Compound & Symmetry & System & Theory & Remark & Base-10 logarithm of the solid solubility of iodine at 100 °C in atoms per matrix atom & Base-10 logarithm of the solid solubility of iodine at 400 °C in atoms per matrix atom & Base-10 logarithm of the solid solubility of iodine at 800 °C in atoms per matrix atom \\
\hline
Mo & Im-3m & I trapped at a vacancy, vacancies in equilibrium, under 1 bar each of HI and H2, if no compound forms & RPBE on rescaled r2SCAN geometries & not checked against measurements & -56.0 & -33.4 & -22.9 \\